Fm-3m TiC(100) on P63/mmc ZrNi3(10-10) by r2SCAN+rVV10 -> interface separation energy 3.34 J m-2, shortest interfacial contact distance 1.95 Å, Φ(TiC) − Φ(ZrNi3) -0.25 eV